{"compound": "Na2FeGeS4", "space_group": "I-4", "method": "r2SCAN", "density of states effective mass for electrons [m_0]": 5.1, "effective density of states at the conduction band edge at 300 K [per cm³]": 2.9e+20, "spacing of the two lowest conduction bands in the spin channel of the CBM [eV]": 0.10, "energy of the opposite-spin conduction band minimum above the CBM [eV]": 0.92, "hole mass [m_0]": 2.4, "hole density-of-states effective mass [m_0]": 3.9}
{"compound": "Nb2VIr intermetallic", "space_group": "P4_2/mmc", "method": "r2SCAN", "average net Bader charge per Nb atom [e]": 0.77, "average net Bader charge per V atom [e]": 0.76, "average net Bader charge per Ir atom [e]": -2.30}
{"compound": "lanthanum cobalt nitride (LaCoN3)", "space_group": "P-1", "method": "HSE06", "theoretical direct gap Eg^dir [eV]": 1.89}
{"compound": "BiTiTeO6", "space_group": "P-31c", "method": "HSE06", "theoretical E_gap [eV]": 0.67}